DFT results

Task: estimate the rev-vdW-DF2 on r2SCAN+rVV10 geometries result for one CO molecule in H-free a-SiO_xC_y with 9 at.% C (cell composition Si42C10O64) (at one cell's lowest site, centred 3.41 Å from the nearest atom of the undisturbed glass, closest contact O to O 3.17 Å) (remark: not checked against measurements; the glass is a bond-switching model; for the intact gas, which may also react with the glass).
Answer: insertion energy (from the gas phase, negative when bound) -0.34 eV

Task: estimate the RPBE on rescaled r2SCAN geometries result for P trapped at a vacancy of Ni in NiSi (Pnma) (P next to 5 Ni and 3 Si, one Si atom moved from its own site to a site of Ni, including the vacancy's formation, P taken from PH3 with release of H2, removed Ni referred to the pure element) (remark: not checked against measurements).
Answer: solution energy E_sol excluding zero-point energy 2.87 eV and ΔE_sol (with r2SCAN ZPE correction) 2.70 eV

Q: What does rev-vdW-DF2 on r2SCAN+rVV10 geometries give for one CO2 molecule in SiN:H (amorphous, H content 20 at.%, model Si44N62H26) (at one cell's lowest site, centred 1.74 Å from the nearest atom of the undisturbed glass, closest contact O to H 1.97 Å) (remark: not checked against measurements; the glass is a bond-switching model; for the intact gas, which may also react with the glass)?
A: The insertion energy (from the gas phase, negative when bound) is 0.58 eV.

Q: What does r2SCAN on r2SCAN+rVV10 geometries give for one Ar atom in amorphous-phase TiO2 (at one cell's lowest site, centred 2.34 Å from the nearest atom of the undisturbed glass, closest contact Ar to O 2.63 Å) (remark: not checked against measurements; a learned potential made the glass)?
A: The insertion energy (from the gas phase, negative when bound) is 1.36 eV.